crystal & space group & case & functional & result \\
\hline
Ba3Sb4 & Fdd2 & (1 0 1)-oriented surface, Sb-terminated, with Sb and Ba beneath and, on the other side, Sb-terminated, with Sb and 2 Ba beneath & r2SCAN+rVV10 & γ_avg 0.58 J/m2; average isotropic surface stress (positive = tensile) 0.3 N/m \\
Zn2P2S6 & C2/m & (0 1 0)-oriented surface, ZnS2-terminated, with P2S2 beneath, from the bulk band edges & HSE06 & ionization potential 6.45 eV \\
Li2CuW2O8 & P-1 & (1 0 1)-oriented surface, Li-terminated, with O and O beneath & r²SCAN & surface formation energy 0.64 J/m2 \\
Heusler Cu2ZrIn & - & Cu diffusing interstitially, path: the easiest & r2SCAN on a learned potential's paths & activation energy for migration 0.04 eV \\